Calculated properties

amorphous phase of In-Ga-Zn-O with 1:3:2 cation stoichiometry, O atom (neighbours Ga at 1.88 Å (which has 5 O), Zn at 2.01 Å (4 O), Zn at 2.02 Å (4 O), Ga at 2.07 Å (4 O); 2.43 Å from the defect) at interstitial H (charge -1; as H on metal; nearest metals Ga at 1.5 Å, Zn at 2.6 Å, Ga at 3.0 Å, Ga at 3.0 Å and Ga at 3.1 Å)
functional: LAK on r²SCAN geometries
remark: such values missed their lab check; a learned potential made the glass; usually not the lowest form at this charge
quadrupole coupling C_Q of ¹⁷O: -2.24 MHz
field-gradient asymmetry η: 0.58

amorphous In-Ga-O with In:Ga = 2:1, O atom (bonded to 2 In and 1 Ga at 1.86 to 2.12 Å) (the higher in coupling of 2 such), pristine structure from quench run 2
functional: r²SCAN with semicore states
remark: such values missed their lab check; a learned potential made the glass
quadrupole coupling C_Q of ¹⁷O: 5.27 MHz

amorphous In-Ga-Zn oxide (In:Ga:Zn = 3:1:2), O atom (bonded to 1 In and 3 Zn; 3.86 Å from the defect) at an O vacancy holding two H (charge +2; as one H on metal and a hydroxyl; the missing O was bonded to 2 In and 1 Ga; nearest metals Ga at 1.8 Å, In at 2.2 Å, In at 2.4 Å, Ga at 3.4 Å and Zn at 3.5 Å)
functional: LAK on r²SCAN geometries
remark: such values missed their lab check; a learned potential made the glass; the sign means little, as η is near 1
quadrupole coupling C_Q of ¹⁷O: -2.59 MHz

amorphous phase of In-Ga-Zn-O with 2:2:1 cation stoichiometry, O atom (bonded to 1 In, 2 Ga and 1 Zn at 1.89 to 2.21 Å), pristine structure from quench run 5
functional: HSE06 on r²SCAN geometries
remark: such values missed their lab check; a learned potential made the glass; the sign means little, as η is near 1
quadrupole coupling C_Q of ¹⁷O: -1.41 MHz

amorphous phase of In-Ga-Zn-O with 5:1:6 cation stoichiometry, O atom (bonded to 1 In and 3 Zn at 1.93 to 2.11 Å), pristine structure from quench run 3
functional: HSE06 on r²SCAN geometries
remark: such values missed their lab check; a learned potential made the glass
quadrupole coupling C_Q of ¹⁷O: 1.04 MHz

amorphous phase of In-Ga-Zn-O with 1:1:2 cation stoichiometry, O atom (bonded to 2 In and 2 Zn; 3.07 Å from the defect) at an O vacancy holding one H (charge +1; as H on metal; the missing O was bonded to 2 In and 2 Zn; nearest metals Zn at 1.9 Å, In at 2.1 Å, In at 2.5 Å, Zn at 3.0 Å and Ga at 3.4 Å)
functional: LAK on r²SCAN geometries
remark: such values missed their lab check; a learned potential made the glass
quadrupole coupling C_Q of ¹⁷O: -2.24 MHz

amorphous phase of In-Ga-Zn-O with 3:1:1 cation stoichiometry, O atom (bonded to 2 In and 1 Ga; 3.87 Å from the defect) at an O vacancy holding one H (charge +1; as H on metal; the missing O was bonded to 2 In and 2 Zn; nearest metals Zn at 1.8 Å, In at 2.2 Å, Zn at 2.6 Å, In at 3.1 Å and Ga at 3.1 Å)
functional: r²SCAN
remark: such values missed their lab check; a learned potential made the glass
quadrupole coupling C_Q of ¹⁷O: 3.22 MHz
field-gradient asymmetry η: 0.65

a-InGaZnO4 cooled at a rate of 3 × 10¹² K/s, O atom (bonded to 2 In and 1 Zn; 2.00 Å from the defect) at interstitial H (charge -1; as a hydroxyl; nearest metals Ga at 2.4 Å, In at 2.4 Å, Zn at 2.4 Å, In at 2.7 Å and Ga at 3.4 Å)
functional: HSE06 on r²SCAN geometries
remark: such values missed their lab check; a learned potential made the glass; metals trap two of the electrons, and in HSE06 such forms are almost never as stable as charge +1; includes a lasting rearrangement of the glass
quadrupole coupling C_Q of ¹⁷O: 5.70 MHz

amorphous In-Ga-Zn oxide (In:Ga:Zn = 2:1:2), O atom (bonded to 2 In and 2 Zn; 3.54 Å from the defect) at an O vacancy (charge 0; the missing O was bonded to 2 In and 2 Zn; nearest metals Zn at 1.6 Å, Zn at 1.7 Å, In at 1.9 Å, In at 2.6 Å and Ga at 3.4 Å)
functional: LAK on r²SCAN geometries
remark: such values missed their lab check; a learned potential made the glass; the sign means little, as η is near 1
quadrupole coupling C_Q of ¹⁷O: 1.06 MHz

amorphous phase of In-Ga-Zn-O with 1:3:6 cation stoichiometry, O atom (bonded to 1 Ga and 3 Zn; 3.62 Å from the defect) at interstitial H (charge -1; as H on metal; nearest metals Zn at 1.6 Å, Zn at 1.7 Å, Zn at 2.7 Å, Zn at 3.0 Å and Zn at 3.0 Å)
functional: LAK on r²SCAN geometries
remark: such values missed their lab check; a learned potential made the glass; usually not the lowest form at this charge
quadrupole coupling C_Q of ¹⁷O: -2.97 MHz

amorphous In-Ga-O with In:Ga = 3:1, O atom (neighbours Ga at 1.98 Å (which has 4 O), In at 2.18 Å (5 O), In at 2.27 Å (4 O), In at 2.53 Å (6 O); 2.58 Å from the defect) at an O vacancy holding one H (charge +1; as H on metal; the missing O was bonded to 1 In and 2 Ga; nearest metals Ga at 2.1 Å, In at 2.3 Å, Ga at 2.7 Å, Ga at 3.3 Å and In at 3.5 Å)
functional: LAK on r²SCAN geometries
remark: such values missed their lab check; a learned potential made the glass; the sign means little, as η is near 1
quadrupole coupling C_Q of ¹⁷O: -2.09 MHz
field-gradient asymmetry η: 0.87

amorphous Ga-Zn-O with Ga:Zn = 1:5, O atom (bonded to 2 Ga and 2 Zn; 3.05 Å from the defect) at an O vacancy holding one H (charge -1; as H on metal; the missing O was bonded to 1 Ga and 3 Zn; nearest metals Zn at 1.4 Å, Zn at 1.9 Å, Zn at 2.0 Å, Ga at 2.3 Å and Zn at 3.3 Å)
functional: r²SCAN
remark: such values missed their lab check; a learned potential made the glass; it may ionize in a larger cell; metals trap two of the electrons, and in HSE06 such forms are almost never as stable as charge +1
quadrupole coupling C_Q of ¹⁷O: 2.81 MHz
field-gradient asymmetry η: 0.82

amorphous phase of In-Ga-Zn-O with 4:2:3 cation stoichiometry, O atom (bonded to 3 In and 1 Zn at 2.05 to 2.21 Å), pristine structure from quench run 1
functional: r²SCAN with semicore states
remark: such values missed their lab check; a learned potential made the glass
quadrupole coupling C_Q of ¹⁷O: 2.00 MHz

amorphous In-Zn-O with In:Zn = 1:3, O atom (bonded to 4 Zn; 2.94 Å from the defect) at an O vacancy (charge +2; the missing O was bonded to 1 In and 3 Zn; nearest metals Zn at 1.9 Å, In at 2.6 Å, Zn at 2.7 Å, Zn at 2.7 Å and Zn at 3.1 Å)
functional: LAK on r²SCAN geometries
remark: such values missed their lab check; a learned potential made the glass
quadrupole coupling C_Q of ¹⁷O: -1.97 MHz

amorphous In-Ga-Zn oxide (In:Ga:Zn = 2:1:1), O atom (bonded to 3 In and 1 Zn; 2.77 Å from the defect) at interstitial H (charge +1; as a hydroxyl; nearest metals In at 2.6 Å, In at 2.8 Å, In at 2.8 Å, In at 3.0 Å and Ga at 3.1 Å)
functional: r²SCAN
remark: such values missed their lab check; a learned potential made the glass
quadrupole coupling C_Q of ¹⁷O: 3.82 MHz
field-gradient asymmetry η: 0.32

amorphous Ga2O3, O atom (bonded to 3 Ga; 3.12 Å from the defect) at an O vacancy (charge +2; the missing O was bonded to 3 Ga; nearest metals Ga at 2.4 Å, Ga at 2.4 Å, Ga at 3.0 Å, Ga at 3.2 Å and Ga at 3.5 Å)
functional: r²SCAN
remark: such values missed their lab check; a learned potential made the glass; includes a lasting rearrangement of the glass
quadrupole coupling C_Q of ¹⁷O: 3.63 MHz
field-gradient asymmetry η: 0.58

amorphous phase of In-Ga-Zn-O with 10:1:1 cation stoichiometry, O atom (bonded to 4 In at 2.13 to 2.39 Å), pristine structure from quench run 4
functional: HSE06 on r²SCAN geometries
remark: such values missed their lab check; a learned potential made the glass
quadrupole coupling C_Q of ¹⁷O: 1.15 MHz

amorphous In-Ga oxide (In:Ga = 1:1), O atom (bonded to 4 In; 3.99 Å from the defect) at interstitial H (charge -1; as H on metal; nearest metals In at 1.9 Å, In at 2.3 Å, In at 2.7 Å, In at 3.2 Å and Ga at 3.4 Å)
functional: r²SCAN
remark: such values missed their lab check; a learned potential made the glass; usually not the lowest form at this charge
quadrupole coupling C_Q of ¹⁷O: -2.30 MHz
field-gradient asymmetry η: 0.59

amorphous In-Ga-Zn oxide (In:Ga:Zn = 5:1:3), O atom (bonded to 4 Zn; 3.67 Å from the defect) at interstitial H (charge -1; as a hydroxyl; nearest metals Zn at 2.4 Å, Zn at 2.5 Å, In at 2.5 Å, In at 2.9 Å and In at 3.3 Å)
functional: HSE06 on r²SCAN geometries
remark: such values missed their lab check; a learned potential made the glass; it may ionize in a larger cell; metals trap two of the electrons, and in HSE06 such forms are almost never as stable as charge +1; includes a lasting rearrangement of the glass
quadrupole coupling C_Q of ¹⁷O: 1.89 MHz

amorphous Ga-Zn-O with Ga:Zn = 1:1, O atom (neighbours Ga at 1.84 Å (which has 4 O), Ga at 1.96 Å (5 O), Zn at 2.02 Å (4 O); 1.92 Å from the defect) at an O vacancy (charge +2; the missing O was bonded to 2 Ga and 1 Zn; nearest metals Ga at 1.9 Å, Ga at 2.0 Å, Zn at 2.2 Å, Zn at 3.1 Å and Ga at 3.2 Å)
functional: HSE06 on r²SCAN geometries
remark: such values missed their lab check; a learned potential made the glass
quadrupole coupling C_Q of ¹⁷O: 5.60 MHz
field-gradient asymmetry η: 0.75

amorphous In-Zn-O with In:Zn = 5:1, O atom (bonded to 3 In and 1 Zn; 3.74 Å from the defect) at interstitial H (charge -1; as a hydroxyl; nearest metals Zn at 2.1 Å, In at 2.5 Å, In at 2.5 Å, In at 2.6 Å and In at 3.2 Å)
functional: LAK on r²SCAN geometries
remark: such values missed their lab check; a learned potential made the glass; it may ionize in a larger cell; metals trap two of the electrons, and in HSE06 such forms are almost never as stable as charge +1
quadrupole coupling C_Q of ¹⁷O: -2.85 MHz

amorphous Ga-Zn oxide (Ga:Zn = 5:1), O atom (bonded to 3 Ga and 1 Zn; 2.57 Å from the defect) at an O vacancy (charge 0; the missing O was bonded to 3 Ga; nearest metals Ga at 1.4 Å, Ga at 1.5 Å, Ga at 2.1 Å, Ga at 3.2 Å and Ga at 3.3 Å)
functional: r²SCAN
remark: such values missed their lab check; a learned potential made the glass
quadrupole coupling C_Q of ¹⁷O: 1.36 MHz
field-gradient asymmetry η: 0.83

amorphous phase of In-Ga-Zn-O with 3:2:1 cation stoichiometry, O atom (bonded to 1 In, 1 Ga and 1 Zn; 3.06 Å from the defect) at interstitial H (charge +1; as a hydroxyl; nearest metals Zn at 2.4 Å, Ga at 2.5 Å, In at 2.6 Å, In at 2.9 Å and Ga at 3.0 Å)
functional: HSE06 on r²SCAN geometries
remark: such values missed their lab check; a learned potential made the glass
quadrupole coupling C_Q of ¹⁷O: 5.46 MHz